Calculated properties

At the r²SCAN level, a (010) slab of monoclinic Zr₃Zn₄In₂ (C2/m) (6.6 Å thin film) shows a surface energy of 1.58 J/m².

According to HSE06, a (101̄0) slab of hexagonal LaRhSn (P6̄2m) (6.4 Å thin film) (remark: doubtful: it includes the strain energy of another functional's geometry) has a surface energy of 1.08 J/m².

According to PET-OMAD-S (machine-learned potential), a (110) slab of tetragonal Sc₂HfCu (P4/mmm) (8.9 Å thin film) has a surface energy of 1.27 J/m².

At the PBEsol level, a (100) slab of orthorhombic Ta₂Pd (Fmmm) (12.7 Å thin film) shows a surface energy of 2.82 J/m².

According to HSE06, a (112̄0) slab of hexagonal LaSF (P6̄m2) (16.4 Å thin film) has a surface energy of 0.86 J/m².

At the HISS level, a (010) slab of monoclinic BaYCuSe₃ (P2₁/m) (4.1 Å thin film) (remark: doubtful: it includes the strain energy of another functional's geometry) shows a surface energy of 0.53 J/m².

At the LDA level, the (001) surface of MgSnGe2O6 (C2/c) (10.7 Å film) (remark: doubtful: it includes the strain energy of another functional's geometry) shows a surface energy of 0.87 J/m².

According to PBEsol+D3(BJ), a (010) slab of triclinic CsGaCl₃ (P1̄) (19.9 Å thin film) (remark: doubtful: it includes the strain energy of another functional's geometry) has a surface energy of 0.19 J/m².

At the r²SCAN level, a (110) slab of tetragonal Pt₃Cu₂ (P4/m) (17.2 Å thin film) shows a surface energy of 2.05 J/m².

According to rev-vdW-DF2, the (101) surface of LaY4Al5 (P4/mmm) (10.6 Å film) (remark: doubtful: it includes the strain energy of another functional's geometry) has a surface energy of 1.46 J/m².

According to r²SCAN, a (112̄0) slab of trigonal BaGaSnH (P3m1) (4.5 Å thin film) has a surface energy of 0.69 J/m².

According to rev-vdW-DF2, the (110) surface of BaCa3Se4 (P4/mmm) (12.2 Å film) (remark: doubtful: it includes the strain energy of another functional's geometry) has a surface energy of 0.40 J/m².

At the PET-OMat-S (machine-learned potential) level, a (010) slab of orthorhombic Pd₃CuZn (Cmcm) (8.3 Å thin film) shows a surface energy of 1.47 J/m².

At the HSE06 level, a (001) slab of tetragonal YZr₂N₃ (I4/mmm) (13.9 Å thin film) (remark: doubtful: it includes the strain energy of another functional's geometry) shows a surface energy of 1.72 J/m².

At the BEEF-vdW level, a (111) slab of cubic La₂NiGa₆ (Fm3̄m) (20.4 Å thin film) (remark: doubtful: it includes the strain energy of another functional's geometry) shows a surface energy of 1.09 J/m².

According to HSE12, a (101̄0) slab of rhombohedral ScPd₄Ga₂Al (R3̄m) (3.8 Å thin film) (remark: doubtful: it includes the strain energy of another functional's geometry) has a surface energy of 1.43 J/m².

According to EAM (force field), a (010) slab of monoclinic Ti₃Mo₅ (C2/m) (9.0 Å thin film) has a surface energy of 1.85 J/m².

At the PBEsol level, a (100) slab of tetragonal LaAuAgGe₂ (I4̄m2) (8.7 Å thin film) shows a surface energy of 1.24 J/m².

At the r2SCAN+SOC level, a (101̄0) slab of hexagonal Mg₃La₃Pd₂In (P6̄2m) (6.5 Å thin film) (remark: doubtful: it includes the strain energy of another functional's geometry) shows a surface energy of 0.99 J/m².

At the PBEsol level, a (010) slab of orthorhombic CaYCu₂Ga₄ (Amm2) (10.6 Å thin film) shows a surface energy of 1.33 J/m².

At the PBEsol level, a (0001) slab of rhombohedral RhPt₃Sb₈ (R3̄) (11.1 Å thin film) shows a surface energy of 1.10 J/m².

At the EAM (force field) level, a (112̄0) slab of rhombohedral FePt₂Ni₂ (R3m) (9.3 Å thin film) shows a surface energy of 2.50 J/m².

At the LDA level, the (110) surface of Hf2Ru (P4/mmm) (6.8 Å film) (remark: doubtful: it includes the strain energy of another functional's geometry) shows a surface energy of 2.36 J/m².

According to PET-OMAD-S (machine-learned potential), a (100) slab of orthorhombic Zn₂NBr (Pna2₁) (9.3 Å thin film) has a surface energy of 0.64 J/m².

At the PBEsol level, a (112̄0) slab of rhombohedral ordered ScTe₀.₅S₀.₅ (R3m) (7.5 Å thin film) shows a surface energy of 1.09 J/m².

According to PBEsol, the (100) surface of Ba2Bi (I4/mmm) (7.8 Å film) has a surface energy of 0.47 J/m².

According to optB88-vdW, a (110) slab of cubic Rb₂SiF₆ (Fm3̄m) (11.9 Å thin film) (remark: doubtful: it includes the strain energy of another functional's geometry) has a surface energy of 0.36 J/m².

According to r²SCAN, a (110) slab of tetragonal Mg₃La₄Y (P4/mmm) (5.4 Å thin film) has a surface energy of 0.80 J/m².

At the HSE06 level, a (101) slab of tetragonal YSc₄Pd₅ (P4/mmm) (6.5 Å thin film) (remark: doubtful: it includes the strain energy of another functional's geometry) shows a surface energy of 1.56 J/m².

According to PET-OMAD-S (machine-learned potential), a (110) slab of tetragonal ordered W₀.₁Mo₀.₉ (P4/mmm) (8.9 Å thin film) has a surface energy of 3.03 J/m².

According to HSE06, a (110) slab of tetragonal Hf₄MoPd (P4/mmm) (4.7 Å thin film) (remark: doubtful: it includes the strain energy of another functional's geometry) has a surface energy of 1.79 J/m².

According to PBEsol, the (11-20) surface of SrLa2P (R3m) (6.1 Å film) has a surface energy of 0.77 J/m².